First-principles data

We ran PBE on orthorhombic Nd2CrN3 (Immm, orthorhombic) and found that its ρ_calc is 7.35 g/cm3, its formation energy with respect to competing phases is 17 meV/atom and its DOS at the Fermi level is 0.44 per eV per atom.
When PtI2 (P21/c) is measured, the density is 7.65 g/cm³. When PtI2 (phase not stated) is measured, the cohesive energy is 2.87 eV per atom (heats of formation). We ran r²SCAN+rVV10 on rhombohedral platinous iodide (R-3, rhombohedral) and found that its ρ_calc is 6.69 g/cm3 and its cohesion energy is 3.09 eV/atom.
We ran r²SCAN+D4 on monoclinic SbBr4Cl (C2/m, monoclinic) and found that its ρ_calc is 3.56 g/cm3 and its formation energy with respect to competing phases is 44 meV/atom.
When tetragonal GaCrIrO6 (P4_2nm, tetragonal) is calculated with r2SCAN, the ρ_calc is 7.53 g/cm3 and the cohesion energy is 5.00 eV/atom.